{"compound": "orthorhombic ordered Sn0.5Ge0.5O2", "space_group": "Cmmm, orthorhombic", "method": "r2SCAN meta-GGA", "total magnetic moment per atom [μB/atom]": 0.00}
{"compound": "cubic AlCo16Ge12Nb16Si3", "space_group": "I-43m, cubic", "method": "r2SCAN meta-GGA", "volume [Å^3/atom]": 15.1}
{"compound": "tetragonal LuO4Pa", "space_group": "I41/amd, tetragonal", "method": "HSE06 hybrid DFT", "calculated minimum direct band gap [eV]": 4.50}
{"compound": "monoclinic Ba12Bi5Ni2Te", "space_group": "Pm, monoclinic", "method": "r2SCAN+rVV10", "E_f [eV atom⁻¹]": -0.90}
{"compound": "Sr24MnNbW6N32", "space_group": "Cm", "system": "(011) surface, no spin", "method": "r2SCAN meta-GGA", "remark": "may be polar", "surface energy σ [J/m^2]": 0.73}
{"compound": "orthorhombic manganese germanium nitride(001)", "method": "r2SCAN meta-GGA", "remark": "may be polar", "surface energy σ [J/m^2]": 1.72}
{"compound": "cubic CuMgRhSn", "space_group": "F-43m, cubic", "method": "r2SCAN meta-GGA", "calculated band-gap energy [eV]": 0.00}
{"compound": "orthorhombic CdTiO3 (cadmium metatitanate)", "space_group": "Pnma, orthorhombic", "method": "r2SCAN+U", "mass density [g/cm^3]": 6.28, "energy above the lowest-energy combination of other phases [meV per atom]": 27, "expt.": "density = 6.5 g/cm³ (orthorhombic, 298 K)"}
{"compound": "cubic perovskite BaMoO3", "space_group": "Pm-3m", "method": "r2SCAN meta-GGA", "mass density [g/cm^3]": 7.01, "energy above the lowest-energy combination of other phases [meV per atom]": -24, "cohesive energy [eV atom⁻¹]": 5.88, "D(EF) [per eV per atom]": 0.31, "expt.": "density = 7.08 g/cm³ (cubic perovskite, theoretical density)"}
{"compound": "trigonal B5IrMn2", "space_group": "P-3m1, trigonal", "system": "element: Ir", "method": "r2SCAN meta-GGA", "surface energy γ of the lowest-energy face in its most stable termination [J/m^2]": 2.48, "Φ (lowest-energy face, lowest-energy termination) [eV]": 4.96, "exposed Ir fraction on the most stable surface (top view) [%]": 100}
{"compound": "triclinic BFHO4V", "space_group": "P-1, triclinic", "method": "r2SCAN+U+rVV10", "compression modulus [GPa]": 28}
{"compound": "spinel zinc indate(210)", "space_group": "Fd-3m, cubic", "method": "r2SCAN meta-GGA", "surface energy σ [J/m^2]": 1.34}
{"compound": "Tc3Ge", "space_group": "P63/mmc", "system": "(0001) surface", "method": "r2SCAN meta-GGA", "work function [eV]": 4.60}
{"compound": "triclinic O6SnTa2", "space_group": "P-1, triclinic", "method": "r2SCAN meta-GGA", "compression modulus [GPa]": 65}
{"compound": "hexagonal GaTb2Tc3", "space_group": "P63/mmc, hexagonal", "method": "r2SCAN meta-GGA", "remark": "4f levels left out", "calculated band-gap energy [eV]": 0.00}
{"compound": "tetragonal Ba2IrNiO6", "space_group": "I4/mmm, tetragonal", "system": "neutral vacancy on the O sublattice, O-rich", "method": "r2SCAN+U", "defect formation enthalpy ΔHf [eV]": 2.09}
{"compound": "tetragonal O6RuTl2", "space_group": "P42/mnm, tetragonal", "method": "r2SCAN meta-GGA", "volume [Å^3/atom]": 13.2}
{"compound": "GaAl2N3", "space_group": "P61", "method": "r2SCAN meta-GGA", "mass density [g/cm^3]": 4.28, "energy above the lowest-energy combination of other phases [meV per atom]": 3, "cohesive energy [eV atom⁻¹]": 5.37}
{"compound": "monoclinic Hf20N40Zn19", "space_group": "Cm, monoclinic", "method": "r2SCAN meta-GGA", "compression modulus [GPa]": 180}
{"compound": "cubic Ag6F2O8SSe", "space_group": "F-43m, cubic", "method": "r2SCAN+rVV10", "G [GPa]": 9, "modulus of elasticity [GPa]": 26}
{"compound": "orthorhombic Gd3Ir(031)", "space_group": "Pnma, orthorhombic", "method": "r2SCAN+rVV10", "work function [eV]": 3.41}
{"compound": "hexagonal C18CsGa9O6Ta6Ti24", "space_group": "P-62m, hexagonal", "method": "r2SCAN meta-GGA", "E_f [eV atom⁻¹]": -1.20}
{"compound": "tetragonal Cr8P8RbSr5", "space_group": "P4/mmm, tetragonal", "method": "r2SCAN+rVV10", "mass density [g/cm^3]": 3.97, "energy above the lowest-energy combination of other phases [meV per atom]": 41, "cohesive energy [eV atom⁻¹]": 3.89, "D(EF) [per eV per atom]": 0.48}
{"compound": "Tl4TiS4", "space_group": "P21/m", "method": "r2SCAN+rVV10", "mass density [g/cm^3]": 6.58, "energy above the lowest-energy combination of other phases [meV per atom]": 22, "cohesive energy [eV atom⁻¹]": 3.77}